Computed values

## Mg2Ga2S5 in C2/m, #12
rev-vdW-DF2 results
hole effective mass (harmonic mean over directions): 0.780 mₑ

## MgCo2O3 in Immm, #71
DFT-HSE06 results
remark: not the ground state; doubtful: it includes the strain energy of another functional's geometry
formation enthalpy: -1.93 eV per atom

## La2Cu2O5 in Pbam, #55, (100) face, film thickness 5.4 Å
vdW-DF3-opt1 results
DOS within ~0.2 eV of EF: 0.493 states/eV per atom

## Li2SnS3 in C2/c, #15, Sn_S^0 (site 2 of 3), supercell of 24 atoms
r²SCAN+rVV10 results
calculated largest spacing between adjacent energy levels near the Fermi level: 0.601 eV
calculated energy gap between occupied and unoccupied states: 0.601 eV
expt.: undoped Li2SnS3 (monoclinic, C2/c): band gap = 2.38 eV

## LaZnAl in Imm2, #44, V_La^0 (site 2 of 2), 24-atom supercell, referenced to the pure elements
DFT (LDA) results
remark: doubtful: it includes the strain energy of another functional's geometry
E_f: 3.12 eV

## CdSn2Te3 in I4/mmm, #139, Te_Sn^0, 30-atom supercell, referenced to the pure elements
PET-OMat-S (machine-learned potential) results
E_f: 1.00 eV

## SnPtS2Te2 in Imm2, #44, (010) face, film thickness 7.8 Å
DFT-PBEsol results
EA: 4.73 eV

## BaAlSiF in P4/nmm
r²SCAN+D4+SOC results
formation enthalpy: -1.82 eV per atom

## TiAuAl in P-6m2, #187, (11-20) face, film thickness 6.5 Å
MS-B86bl results
remark: doubtful: it includes the strain energy of another functional's geometry
surface energy σ: 1.74 J/m²

## Pt4SSe5Te2 in P3m1, P substituting for Se (site 1 of 5), 1 in 15
DFT-HSE06 results
remark: doubtful: it includes the strain energy of another functional's geometry
substitution energy: 0.29 eV

## Cs2MoOF5 in I4mm, #107, (100) face, film thickness 9.7 Å
DFT-HSE06 results
EA: 2.79 eV

## HfPt2S3Se3 in Cm, #8, ultrathin sheet, 1-layer-thick film
vdW-DF-C09 results
calculated minimum direct band gap: 1.034 eV

## SrLa2Sn2 in P4/mbm, #127
r²SCAN+SOC results
volume: 34.6 Å3/atom

## TaCo7 in Fm-3m, #225, V_Co^0 (next to 12 Co), supercell of 32 atoms
DFT-PBEsol results
remark: doubtful
net spin magnetization integrated over the cell: 34.2 μ_B

## SrAuP in P-6m2, #187, Ca_Sr (site 1 of 2), 1 out of 12
r²SCAN+SOC results
remark: doubtful: it includes the strain energy of another functional's geometry
substitution energy: 0.20 eV

## In7GaP6As2 in Pm
DFT-r2SCAN results
a-axis length: 7.229 Å
b: 4.173 Å
unit-cell edge length c: 13.83 Å